PET-OMAD-S (machine-learned potential) run on orthorhombic Hf₄TeS (Pmma) finished: E_rel (reference: P6̄m2 ordering, 0% unlike pairs) = 44.81 meV/atom